DFT results

We ran r2SCAN+rVV10 on polar o-Hf0.5Zr0.5O2 with 12.5% of the cations replaced by Eu and 3.12% of the O sites left vacant as compensation (σ = 0, Hf14Zr14Eu4O62 SQS (one configuration), homogeneous P reversal through Pbcm, O anions traversing the metal planes) (remark: not checked against measurements) and found that its ferroelectric switching barrier is 162.5 meV per formula unit, its energy difference between the reversed and initial states at fixed dopant positions is 27.0 meV per formula unit and its spontaneous polarization Ps (half the switched charge along c) is 69.5 μC cm⁻².